Simulation summary

* rutile TiO₂/HfO₂ (001) superlattice, 2 and 2 cation planes in turn, stress-free, space group I-4, the ideal rutile cell's axes a ≤ b: PBEsol (remark: the same calculation in PBEsol on the r2SCAN+rVV10 structure missed its lab check; functionals give different space groups) optical dielectric constant along the a axis 5.74, ε^∞_bb 5.74, cc component of the high-frequency dielectric tensor ε_∞ 6.53
* SrZrO₃ in its perovskite form, (110) film at -2% biaxial strain, space group Pnma, pseudocubic axes a ≤ b: PBEsol (remark: the same calculation in PBEsol on the r2SCAN+rVV10 structure missed its lab check) optical dielectric constant along the a axis 4.68, ε^∞_bb 4.68, cc component of the high-frequency dielectric tensor ε_∞ 4.64